Formula & Symmetry & Case & Functional & Remark & Net spin moment of the cell [μB] & Largest spin moment on one atom [μB] \\
\hline
gallium aluminum indium oxide (Ga2AlInO6) & R3, rhombohedral & cadmium atom occupying a gallium lattice site (CdGa) (site 2 of 2), 1-in-8 replacement & DFT-PBE & - & 1 & 0.067 \\
Pb5SeTe4 & I4/mmm & neutral Te vacancy (site 1 of 2), 30-atom cell & DFT-PBEsol & doubtful & 0.174 & 0.047 \\